Calculated properties

single Mo adatom on Ru(0001) with 0.25 ML Ta substituted into the top layer by r2SCAN+rVV10 (remark: this method missed its lab check on metal adatoms; the added element's arrangement is assumed) => adsorption energy from the free atom (negative if bound) -5.522 eV
single Ru adatom on Cu(111) with 0.25 ML Mn substituted into the top layer by DFT-PBEsol (remark: the same calculation in r2SCAN+rVV10 missed its lab check on metal adatoms; functionals disagree on its spin; the added element's arrangement is assumed) => adsorption energy from the free atom (negative if bound) -4.892 eV
single Ru adatom on W(110) with 0.25 ML Mg substituted into the top layer by RPBE (remark: the same calculation in r2SCAN+rVV10 missed its lab check on metal adatoms; the added element's arrangement is assumed) => adsorption energy from the free atom (negative if bound) -6.334 eV
single adatom of Si on a one-layer-thick MoS₂ sheet by r2SCAN+rVV10 (remark: not checked against measurements; functionals disagree on its spin) => adsorption energy from the free atom (negative if bound) -1.523 eV
single Ru adatom on a 1-ML pseudomorphic Nb overlayer on Mo(110) by RPBE (remark: the same calculation in r2SCAN+rVV10 missed its lab check on metal adatoms; the added element's arrangement is assumed) => adsorption energy from the free atom (negative if bound) -5.783 eV
lone copper atom on iridium (111) carrying 25% of a monolayer of sulfur by DFT-PBEsol (remark: the same calculation in r2SCAN+rVV10 missed its lab check on metal adatoms; the added element's arrangement is assumed) => adsorption energy from the free atom (negative if bound) -3.232 eV
a single Fe adatom on bare TiN(100) by RPBE (remark: the same calculation in r2SCAN+rVV10 missed its lab check on metal adatoms; the program warned about an electronic state) => adsorption energy from the free atom (negative if bound) -1.845 eV
isolated Cu adatom on the single-layer Ta0.75Cu0.25/Ta(110) surface alloy by DFT-PBEsol (remark: the same calculation in r2SCAN+rVV10 missed its lab check on metal adatoms; the added element's arrangement is assumed) => adsorption energy from the free atom (negative if bound) -3.861 eV